Computed values

When rhombohedral Ta-Mo-Co compound Ta2MoCo9 [R3m] is calculated with SevenNet-l3i5 (machine-learned potential), the cell volume per atom is 12 Å³ per atom.
We ran PBEsol+D3 on CdHg4Te5 [I-4m2] and found that its heat of formation is -0.1 eV/atom.
When monoclinic Cd5PbSe5Te [Cm] is calculated with HSE06@PBE, the theoretical bandgap is 1.7 eV.
When rhombohedral graphite (C) [R-3m] is calculated with GFN1-xTB (tight binding), the theoretical E_gap (HOMO-LUMO) is 0.024 eV.
When rhombohedral scandium titanium nitride ScTi3N4 [R-3m] is calculated with r²SCAN+D3(BJ)-ATM, the average DOS within approximately ±0.4 eV of the Fermi level is 0.347 states/eV per atom.
When tetragonal In2NAs [P-4m2] is calculated with PBEsol, the a-axis lattice constant is 3.901 Å and the unit-cell edge length c is 5.560 Å.
When an I(Te) center in rock-salt SrTe (on 1 of 16 sublattice sites) is calculated with PBEsol (remark: doubtful: it includes the strain energy of another functional's geometry), the substitution energy E_sub is 0.4 eV.
When the (100) face of tetragonal magnesium tantalum niobium oxide MgTaNbO6 [P-421m] (9.5 Å slab) is calculated with PBEsol, the ionization potential (IP) is 8.0 eV.
When N substituting for O (site 2 of 6) in Ta3VO10 [Amm2] (10% N) is calculated with PBEsol, the a-axis lattice constant is 7.157 Å, the b-axis length is 7.071 Å, the unit-cell edge length c is 9.405 Å, the doped-site bond distance d_avg, averaged over the 2 nearest neighbours is 1.962 Å and the lattice volume change on a per-atom basis is 3.948 %.
When PbSe (Fm-3m) is measured, the bulk modulus is 54.1 GPa (298 K). We ran PET-OMAD-S (machine-learned potential) on rock-salt PbSe [Fm-3m] and found that its incompressibility is 48 GPa.
Experiment gives MgGeO3 (phase not stated) a formation enthalpy of -1208.3 kJ/mol, or -2.5046 eV/atom (298 K). We ran r2SCAN on monoclinic MgGeO3 [C2/m] (remark: doubtful: it includes the strain energy of another functional's geometry) and found that its heat of formation is -2.4 eV/atom.
We ran PBEsol+U on a (001)-oriented film of calcium germanide CaGe (approx. thickness 8 Å, Gd instead of the outermost Ca) and found that its net magnetic moment μ is 1.8 μB/atom.